Within GGA-PBEsol, BaZnOPo (P63mc) is found to have a hole eff. mass (directional harmonic avg.) of 0.198 m0, a Voigt–Reuss–Hill shear modulus of 20.96 GPa, an E$_{VRH}$ of 54.17 GPa, an elastic modulus C$_{11}$ of 83.38 GPa and an elastic modulus C$_{12}$ of 42.77 GPa. Rb$_{2}$CaZnF$_{6}$ (Fm$\bar{3}$m) was studied in BEEF-vdW (remark: doubtful), where its hole eff. mass (directional harmonic avg.) equals 2.083 m0.